Calculations on YbPtSn (P-62m) with DFT-r2SCAN yield a number of electrons in occupied 5s states per Sn atom of 1.2, a Sn 5s-band center vs. EF (occupied states) of -7.85 eV, a number of electrons in occupied 5p states per Sn atom of 2.7 and a Sn 5p-band center vs. EF (occupied states) of -3.19 eV.